Computed values

With GFN1-xTB (tight binding), we obtain for GeSi4C5 in Cm (+3% biaxial strain in the (100) plane) a density of electronic states g(E) within roughly 0.2 eV on either side of the Fermi level of 0.074 states/eV per atom, a strain-induced change in total energy of 10.55 meV per atom and an average in-plane stress (tensile positive) of 3.304 GPa.
With MACE-MPA-0 (machine-learned potential), we obtain for Ba3ZrTi2O9 in P4/mmm, No. 123 ([110]–[001] shear strain: +3%) (remark: doubtful: the cells may differ in a second way, such as a distortion that only some of them made, so their differences needn't come from the stated change) a strain-induced change in total energy of -8.187 meV per atom.
Calculations on CoCu3 in Pmmm (+2% biaxial strain in the (001) plane) with SevenNet-l3i5 (machine-learned potential) yield a strain-induced change in total energy of 8.940 meV per atom and an average in-plane stress (tensile positive) of 6.087 GPa.
Calculations on BaSr2P2O8 in R-3m (+1.5% biaxial strain in the (0001) plane) with SevenNet-l3i5+D3(BJ) (machine-learned potential) yield a cell volume per atom of 14 A^3/atom.
Calculations on Y2CoTiO6 in P4/mmm with PBE yield a density of electronic states g(E) within roughly 0.2 eV on either side of the Fermi level of 0.172 states/eV per atom and a largest local magnetic moment (spin contribution) of 0.665 μB.
Calculations on A-La2O3 (under 3 GPa) with PBEsol yield an a of 3.889 Å, a c-axis length of 5.939 Å, a mass density of 6.956 g/cm^3, a mean nearest-neighbour (NN) spacing of 2.404 Å, a shortest La–X distance (X in the first shell) of 2.337 Å and a maximum distance from La to its first-shell neighbors of 2.670 Å. In the lab, La2O3 (La2O3 type (D5_2), P-3m1) at ambient pressure shows a = 3.93, c = 6.11 Å. In the lab, La2O3 (hexagonal La2O3 type, P-3m1) at ambient pressure shows a density of 6.57 g/cm³ (X-ray density from lattice constants, X-ray diffraction).
With PET-OMAD-S (machine-learned potential), we obtain for HfZr2N3 in P-3m1, No. 164 (+1.2% [11-20] uniaxial strain) a cell volume per atom of 12 A^3/atom.
Calculations on Be2Zn2STe3 in Cm, No. 8 ((001) in-plane biaxial strain of +3%, no out-of-plane cell relaxation) with MACE-MPA-0 (machine-learned potential) yield a strain-induced change in total energy of 16.16 meV per atom and an average in-plane stress (tensile positive) of 3.429 GPa.
Calculations on H2MnFeO4 in Pmc2_1, No. 26 (-1.5% [010] uniaxial strain) with r2SCAN yield a total magnetic moment per atom of 0.1 Bohr magnetons per atom.
With LDA, we obtain for Cr in Im-3m an elastic constant C44 of 97.84 GPa, a Poisson's ratio (Voigt–Reuss–Hill average) of 0.308, a longitudinal sound velocity vl (polycrystalline) of 7.787 km s⁻¹, a transverse sound velocity vt of the polycrystalline aggregate of 4.098 km s⁻¹ and a ΘD (elastic) of 617.4 K. Experiment gives it a C44 of 100 GPa (bcc), a Poisson's ratio of 0.21 (293 K), a longitudinal speed of sound of 6.845 km/s, a transverse speed of sound of 4.076 km/s (cubic, 0 K) and a Debye temperature of 630 K (low-temperature value).
With revTPSS, we obtain for ordered Sn0.1Si0.9 in I-4m2, No. 119 a computed minimum direct energy gap of 0.227 eV.
With PBE, we obtain for TiVSiGe in Pmm2, No. 25 ((001) in-plane biaxial strain of +3.6%, no out-of-plane cell relaxation) a density of electronic states g(E) within roughly 0.2 eV on either side of the Fermi level of 0.685 states/eV per atom, a strain-induced change in total energy of 39.52 meV per atom and an average in-plane stress (tensile positive) of 11.07 GPa.